Simulation summary

Crystal  Space group  System  Method  Remark  Result
TiNb$_7$  #139  (1 0 0) face, slab thickness = 9.2 Å  PBEsol  -  electronic density of states near the Fermi level (within about 0.2 eV) 1.428 states/eV per atom
Y$_2$RhSn  #11  -  PBEsol  -  electronic density of states near the Fermi level (within about 0.2 eV) 0.510 states/eV per atom; G$_H$ 29.21 GPa; Hill-averaged Young's modulus 77.96 GPa; Poisson's ratio ν$_H$ in the Hill approximation 0.334; aggregate compressional wave velocity V$_P$ 4.125 km/s; polycrystalline shear wave velocity 2.057 km/s
Mg$_3$PdZn  -  (110)-oriented film, ~9 Å thick, indexed on the ordered crystal's axes, outermost Mg replaced by In  PBEsol  -  electronic density of states near the Fermi level (within about 0.2 eV) 0.379 states/eV per atom
Rh$_3$Sn  #139  -  r2SCAN+rVV10  -  electronic density of states near the Fermi level (within about 0.2 eV) 1.277 states/eV per atom; Fermi velocity averaged over the Fermi surface 2.127 10⁵ m/s
Ca4YSe5  I4/m  -  LDA  -  electronic density of states near the Fermi level (within about 0.2 eV) 0.237 states/eV per atom
Sr$_6$AlSb$_2$  #189  (10$\bar{1}$0) face, slab thickness = 14.9 Å  PBEsol  -  electronic density of states near the Fermi level (within about 0.2 eV) 0.726 states/eV per atom
ordered Mg$_{0.8}$Zn$_{0.2}$Ag  -  (110)-oriented film, roughly 9 Å in thickness, outermost Mg sites occupied by Cd  HSE12s  doubtful  electronic density of states near the Fermi level (within about 0.2 eV) 0.252 states/eV per atom
Ag4CuIn  P3m1  (11-20) surface, 4.4 Å film  HSE06  doubtful  electronic density of states near the Fermi level (within about 0.2 eV) 0.259 states/eV per atom
Ni$_2$CuGe$_4$  #166  (10$\bar{1}$1) face, slab thickness = 9.8 Å  BEEF-vdW  -  electronic density of states near the Fermi level (within about 0.2 eV) 0.337 states/eV per atom
Ca$_4$PtAu  #123  (1 0 1) face, slab thickness = 16.2 Å  r2SCAN  -  electronic density of states near the Fermi level (within about 0.2 eV) 0.388 states/eV per atom
Ag4CuAl3  P2/m  -  r2SCAN+D4+SOC  -  electronic density of states near the Fermi level (within about 0.2 eV) 0.237 states/eV per atom
Co2PdNi5  R3m  (11-20) surface, 6.3 Å film  r2SCAN  -  electronic density of states near the Fermi level (within about 0.2 eV) 1.067 states/eV per atom; spin polarisation in the vicinity of the Fermi level -72.64 %; maximum site-projected spin moment 2.142 Bohr magnetons